substitutional defect Pd_Mo in an unsupported 2H-MoS2 sheet one monolayer thick was studied in rev-vdW-DF2 (remark: not checked against measurements), where its neutral formation energy relative to fcc Pd and bcc Mo equals 5.13 eV.

a vacancy of W in free-standing monolayer WSe2 (2H) under 2% biaxial compression was studied in r²SCAN+rVV10 (remark: not checked against measurements), where its neutral-state formation energy with body-centred cubic tungsten as the reference phase equals 5.59 eV, its neutral defect formation energy (W-rich) equals 5.59 eV and its neutral defect formation energy (Se-rich) equals 4.01 eV.